DFT results

crystal & space group & case & method & remark & result \\
\hline
Ta4Pt4Al3In & P-43m & - & DFT-HSE06 & - & theoretical energy gap 1.22 eV \\
Ni$_{2}$Au$_{3}$CuSn$_{6}$(11$\bar{2}$0) surface & P$\bar{3}$1m & slab thickness = 10.7 Å & HSE12 & - & E$_{vac}$ − E$_{F}$ 4.48 eV \\
CaFe$_{2}$BiO$_{6}$ & R3 & manganese on the iron site (Mn$_{Fe}$) (site 2 of 2), on 1 of 8 sublattice sites & DFT-r2SCAN & - & N(E) within ~0.4 eV of E$_{F}$ 0.140 states/eV per atom; spin polarization near E$_{F}$ 44.19 %; total magnetization of the cell 35 μ_B; highest spin moment of any atom 3.753 μ_B \\
MnPdGa$_{2}$(110) surface & P4/mmm & slab thickness = 7.9 Å & DFT (LDA) & - & net spin moment 0.67 Bohr magnetons per atom \\
In4HgSeTe2 & P2/m & neutral In vacancy (next to 1 Hg, 2 Se and 3 Te), 32-atom cell & vdW-DF-cx & - & N(E) within ~0.4 eV of E$_{F}$ 0.380 states/eV per atom \\
VMoAs4 & Cm & - & DFT-HSE06 & - & theoretical energy gap 0.00 eV \\
Ag$_{2}$CdSnTe$_{2}$SSe & P1 & - & DFT-HSE06 & - & strong-absorption onset (α = 10 μm⁻¹) 2.082 eV; optical reflectivity at a wavelength of 589 nm 25.21 %; refractive index at 589 nm 2.925; k (589 nm) 0.488; refractive index at 193 nm 2.054; k (193 nm) 1.826 \\
Sr$_{2}$ZnNAs(010) surface & P2$_{1}$/m & slab thickness = 4.0 Å & DFT-HSE06 & - & average nearest-neighbor distance ⟨d$_{NN}$⟩ 2.134 Å; slab thickness between the outermost nuclei 1.960 Å; shortest interatomic contact 1.824 Å \\
ordered BaSn$_{0.5}$Ge$_{0.5}$(010) surface & Amm2 & slab thickness = 10.3 Å & DFT-PBEsol & - & N(E) within ~0.2 eV of E$_{F}$ 0.792 states/eV per atom \\
PbHfO3 & R3m & neutral O vacancy, 35-atom cell, from the pure elements & DFT-HSE06 & doubtful: it includes the strain energy of another functional's geometry & defect formation energy 5.39 eV \\
HfNiGe(100) surface & Pnma & slab thickness = 6.4 Å & DFT-r2SCAN & - & E$_{surf}$ 2.35 J m-2 \\
ordered In$_{0.25}$Ga$_{0.375}$Al$_{0.375}$N & R3m & - & DFT-PBEsol & - & C$_{13}$ 88.71 GPa; C$_{33}$ 511.4 GPa; C$_{44}$ 129.8 GPa; polycrystalline Poisson's ratio ν (Hill average) 0.236 \\